Calculated properties

According to HSE06 at r2SCAN's lattice, a native Si interstitial (Si_i) in zinc-blende Si0.5Ge0.5 (an ordered alloy, charge 0, C1 symmetry) has a ⟨d(Si–Si)⟩ over 3 Si neighbors of the defect Si (64-site cell, single k-point) of 2.362 angstrom.
According to r2SCAN, a complex of antisite Si on the C sublattice and a Ti-for-Si substitution (Si_C–Ti_Si) in 4H-carborundum (space group P6_3mc, No. 186) (4H structure, charge state -1, defect slightly distorted from C_3v to Cs) has an interatomic distance d_Si–Si from the defect Si, averaged over 3 adjacent Si atoms of 2.169 angstrom and a total spin moment m_spin of 1 μ_B.
According to HSE06 at r2SCAN's lattice, a complex of Bi at a substitutional site and a native Si interstitial (Bi_Si–Si_i) in elemental silicon-I (q = +1, point group Cs) has a ⟨d(Si–Si)⟩ over 3 Si neighbors of the defect Si (64-site cell, single k-point) of 2.460 angstrom.